Computed values

amorphous indium gallium zinc oxide with an atomic ratio of In:Ga:Zn = 3:2:1, O atom (bonded to 2 In, 1 Ga and 1 Zn; 4.00 Å from the defect) at interstitial H (charge -1; as H on metal; nearest metals Ga at 1.8 Å, In at 2.0 Å, Zn at 2.4 Å, In at 2.5 Å and Ga at 2.8 Å); r2SCAN (remark: not checked against measurements; a learned potential made the glass; usually not the lowest form at this charge; includes a lasting rearrangement of the glass; without the cell's charged background, about 0.2 eV higher per unit of positive charge; with the core hole its sign may differ); initial-state O 1s core-level shift (CLS) from the mean O binding energy in the defect-free film: -0.02 eV; O 1s binding energy shift in the initial-state approximation, relative to the same atom without the defect: -0.30 eV
amorphous SiO2 with 4.1 OH per nm², band of the scissor of CH2 bonded to C and N (mixed with the antisymmetric deformation of CH3 bonded to C; 2 modes per cell) at the reacting site after the step O-H* + O-Hf(NEtMe)3* → (O)2Hf(NEtMe)2* + HNEtMe (earlier: Hf(NEtMe)4 binds at O-H and loses NEtMe as HNEtMe), 1.5 nm² cell; r2SCAN+rVV10 (remark: such values missed their lab check in r2SCAN+rVV10; one small patch, and a learned potential made the glass; the product may have lower forms); harmonic wave number of the lowest-energy mode in the band: 1468 cm-1; harmonic wavenumber of the highest mode in the band: 1473 cm-1
reaction Co(iPr-dad)* → Co(CH3CH(CH3)NCHCNCH(CH3)CH3)* + H* on Co/Si-terminated CoSi(100), iPr-dad: 1,4-diisopropyl-1,4-diazabutadiene; harmonic transition-state theory on optB88-vdW//rev-vdW-DF2 (remark: the same calculation in rev-vdW-DF2 missed its lab check on barriers; the program warned about an electronic state); log10 kf(200 °C) in s⁻¹: 7.9; log10 kf(300 °C) in s⁻¹: 9.0; log10 kf(400 °C) in s⁻¹: 9.8; lg(k_rev/s⁻¹) at 300 °C, site-normalised, unit coverages: 9.0
amorphous indium gallium zinc oxide with an atomic ratio of In:Ga:Zn = 2:1:1, In atom (bonded to 6 O; 3.13 Å from the defect) at interstitial H (charge -1; as a hydroxyl; nearest metals In at 2.8 Å, In at 2.8 Å, In at 2.9 Å, In at 3.0 Å and In at 3.1 Å); LAK on r2SCAN geometries (remark: such values missed their lab check, which had only other elements; a learned potential made the glass; it may ionize in a larger cell; metals trap two of the electrons, and in HSE06 such forms are almost never as stable as charge +1; includes a lasting rearrangement of the glass); ¹¹⁵In quadrupolar coupling constant C_Q: -190 MHz
gaseous AsH2(OMe)⁻, doublet, anion of: methoxyarsine; ωB97X-D3(BJ) (remark: the ion is at best metastable); ZPVE: 1.460 eV; lowest harmonic vibrational wavenumber: 148 cm-1; highest harmonic frequency ω_max: 2895 cm-1
free pair of neutral neon and silver atoms, lowest electronic state found, spin-unrestricted; scalar-relativistic ωB97M-V (remark: unlike r2SCAN's); number of spin-up minus spin-down electrons with the atoms 0.2 Å apart: 1; number of spin-up minus spin-down electrons with the atoms 0.3 Å apart: 1; number of spin-up minus spin-down electrons with the atoms 0.35 Å apart: 1
NH3* → NH2* + H* on N/Ti-terminated TiN(100); RPBE//rev-vdW-DF2 (remark: not checked against measurements); reaction energy at infinite separation of the adsorbed species: 0.67 eV
clean Si0.5Ge0.5(001)-(2×1), reaction SiH2Cl2(g) → SiHCl2* + H* (dissociative adsorption) at the two atoms of one dimer (bare Si and bare Si), 2.46 nm² cell; r2SCAN+rVV10 (remark: not checked against measurements; one random arrangement of the alloy); adsorption energy before reaction (negative if bound): -0.40 eV; overall reaction energy, from the separated reactants to the product: -2.34 eV